According to LAK ΔSCF on r²SCAN geometries, a Ga atom (with a share of the trapped electrons; neighbours O at 1.84, 1.91 and 1.91 Å; nearest metal In at 2.67 Å; 1.42 Å from the defect) at an O vacancy (charge 0; the missing O was bonded to 1 In, 1 Ga and 1 Zn; nearest metals In at 1.4 Å, Ga at 1.4 Å, Zn at 2.6 Å, Zn at 3.4 Å and Zn at 3.5 Å) in amorphous InGaZnO4 of low density (5.24 g/cm³) (remark: not checked against measurements; a learned potential made the glass) has a core-level Ga 2p binding-energy shift (relative to its element's mean in the defect-free film) of 0.02 eV.